Calculations on Ti2Sn2WMoO14 (space group P-1) with G0W0 from r²SCAN yield a theoretical G₀W₀ gap of 3.30 eV.
Calculations on Sm3AlO6 (space group R-3) with G0W0 from r²SCAN (remark: 4f levels left out) yield a theoretical G₀W₀ gap of 6.52 eV.
Calculations on Cs3Mg2ZnAs3 (space group C2/m) with G0W0 from r²SCAN yield a theoretical G₀W₀ gap of 1.87 eV.
Calculations on RbInW2O8 (space group P2/c) with G0W0 from r²SCAN yield a theoretical G₀W₀ gap of 5.20 eV.